DFT results

| formula | symmetry | theory | remark | highest-frequency Γ mode without LO–TO splitting [1/cm] |
|---|---|---|---|---|
| TiNbGe4 | F222 | PET-OMAD-S (machine-learned potential) | without LO-TO splitting | 295 |
| PdBiSb | P-1 | PET-OMat-S (machine-learned potential) | without LO-TO splitting | 161 |